SOCl2 in P2_1/m by PBEsol+D3(BJ) -> volume 22.4 Å^3/atom
MgLiKTe2 in P3m1 by GGA-PBEsol -> volume 30.8 Å^3/atom
CdVI4 in C2/m by r2SCAN+D3(BJ) -> volume 34.3 Å^3/atom
PbSi7 in Cmm2 by MACE-MPA-0 (machine-learned potential) -> volume 24.1 Å^3/atom